First-principles data

With HSE06 hybrid DFT, we obtain for a neutral titanium antisite on the aluminum site in AlN₂Ti (I4̄2d, No. 122) (32-atom cell) a D(E) averaged from about 0.4 eV below to about 0.4 eV above E_F of 0.292 states/eV per atom.
Calculations on Au₂Hg₃Y₂ (C2/m, No. 12) with r2SCAN meta-GGA yield a D(E) averaged from about 0.4 eV below to about 0.4 eV above E_F of 0.519 states/eV per atom.
With DFT-LDA, we obtain for AuInTi (Cmcm, No. 63) (remark: doubtful: the average over energy may be far from the value at the Fermi level itself, and can even change the other way) a D(E) averaged from about 0.4 eV below to about 0.4 eV above E_F of 0.967 states/eV per atom.
With DFT (PBEsol), we obtain for a neutral gold antisite on the phosphorus site in AuPSr (Pmmm, No. 47) (24-atom cell) a D(E) averaged from about 0.4 eV below to about 0.4 eV above E_F of 0.287 states/eV per atom.
With DFT (PBEsol), we obtain for W3MoCu2Al10 (P4/mmm) a D(E) averaged from about 0.4 eV below to about 0.4 eV above E_F of 0.180 states/eV per atom.
With r2SCAN meta-GGA, we obtain for Ag₃Ga₉Sr (P1̄, No. 2) a D(E) averaged from about 0.4 eV below to about 0.4 eV above E_F of 0.321 states/eV per atom.
With r2SCAN meta-GGA, we obtain for an indium-on-cobalt substitution in full-Heusler Co₂MnSi (6.25% In) a D(E) averaged from about 0.4 eV below to about 0.4 eV above E_F of 0.286 states/eV per atom, a spin polarisation in the vicinity of the Fermi level of 47.53 %, a total spin moment per cell of 43.98 Bohr magnetons and a largest on-site spin moment of 3.341 Bohr magnetons.
Calculations on Ir₂Si (Pnma, No. 62) with MS-B86bl yield a D(E) averaged from about 0.4 eV below to about 0.4 eV above E_F of 0.469 states/eV per atom.
Calculations on IrPd₃Zn₄ (P4/mmm, No. 123) with SCAN yield a D(E) averaged from about 0.4 eV below to about 0.4 eV above E_F of 0.278 states/eV per atom.
With HLE17, we obtain for Co₂NiPt₆ (Fmmm, No. 69) a D(E) averaged from about 0.4 eV below to about 0.4 eV above E_F of 0.640 states/eV per atom, a spin polarisation in the vicinity of the Fermi level of -38.43 % and a largest on-site spin moment of 2.145 Bohr magnetons.
Calculations on Ge₇V₁₀ (P3̄1m, No. 162) with r²SCAN+SOC yield a D(E) averaged from about 0.4 eV below to about 0.4 eV above E_F of 0.725 states/eV per atom.
With DFT (PBEsol), we obtain for Cu₅U (F4̄3m, No. 216) a D(E) averaged from about 0.4 eV below to about 0.4 eV above E_F of 2.484 states/eV per atom.